Calculated properties

Calculations on BAs (F4̄3m) (in shear on (111) along [-1-12], other stresses relaxed) with r2SCAN yield a min. B-As distance at max. stress (neighbors defined at zero strain) of 1.99 angstrom and a longest B-As distance at maximum stress among pairs that are neighbours in the undeformed lattice of 2.22 angstrom.